First-principles data

Formula  Symmetry  Case  Theory  Remark  Gallium-69 contact hyperfine constant [MHz]  ⁶⁹Ga anisotropic hyperfine parameter b (A∥ = a + 2b) [MHz]
wurtzite gallium nitride  #186  gallium monovacancy next to indium substituting for gallium, charge -1, spin 1, about Cs symmetry, nucleus: Ga with 4 N at 1.92 to 1.95 Å, 1.92 Å from the atom with the most spin, mean of 2 alike  HSE06  the isotropic part lacks core polarization  -51.2  0.52